Calculated properties

At the r²SCAN level, Y8CP3Se3 (space group R-3m, #166) shows an unscreened free-carrier plasma energy ħω_p of 3.13 eV, a lowest of the three principal unscreened plasma energies of 2.56 eV, a lowest plasmon excitation energy of 16.26 eV, an absorptance averaged over the solar spectrum in the opaque limit of 63 %, a VLT (10 nm film) of 64 % and a spectral width of the hyperbolic regime of 0.00 eV.
At the r²SCAN level, ZnO (space group P63mc) shows a volume of 11.8 Å3/atom.
At the r²SCAN level, Nb5V (space group C2/m, #12) shows a D(EF) of 1.18 per eV per atom.
At the r2SCAN+rVV10 level, CrNbSe4S (space group P21/m, #11) shows a centre of gravity of the occupied S 3p states with respect to the Fermi energy of -4.15 eV.
At the r²SCAN level, SrAlRuO6 (space group P312) shows a modulus of rigidity of 40.2 GPa, a Young's modulus (Y) of 106 GPa, a negative ratio of transverse to axial strain of 0.32, a density of 4.43 g/cm3, a bulk modulus of 91.9 GPa and a universal elastic anisotropy (AU) of 1.9.
At the r²SCAN level, HfRh4Zn2In (space group P4/mmm, #123) shows an average Bader volume per Hf atom of 12.0 Å^3, an average Bader volume per Rh atom of 17.6 Å^3, an average Bader volume per Zn atom of 11.5 Å^3 and an average Bader volume per In atom of 14.2 Å^3.
According to r²SCAN, AgAsOS (space group P21) has a bulk modulus B of 21 GPa.
According to r2SCAN+rVV10, C14H9BrOS (space group P21) has a C–H nearest-neighbor distance of 1.08 angstrom, a C–O nearest-neighbor distance of 1.37 angstrom, a nearest-neighbour spacing d(C–C) of 1.38 angstrom, a C–S nearest-neighbor distance of 1.76 angstrom and a C–Br nearest-neighbor distance of 1.90 angstrom.
According to r2SCAN+U, SrLa3Co2Ti2O12 (space group C222, #21) has a magnetic moment of 0.00 μ_B/atom.
At the r²SCAN level, Mg3Rh2Ag (space group P4/mmm, #123) shows an Im ε_inter at ħω = 3 eV of 8.1 and an Im ε_inter at ħω = 5 eV of 3.7.
At the r2SCAN shifted to the HSE06 gap level, BaGeB2Se6 (space group P1) shows an absorption threshold for vertical transitions at α = 1 μm⁻¹ of 2.89 eV, a calculated excess of the optical onset over the energy gap of 0.22 eV, an absorption threshold for vertical transitions at α = 10 μm⁻¹ of 2.97 eV, an absorption coefficient at 589 nm from direct transitions of 0.00 per μm and a theoretical maximum power conversion efficiency of a 0.5 μm thick solar cell from direct absorption of 5.4 %.
At the r²SCAN level, Sr3Au4In7 (space group C2/m) shows a D(EF) of 0.41 per eV per atom.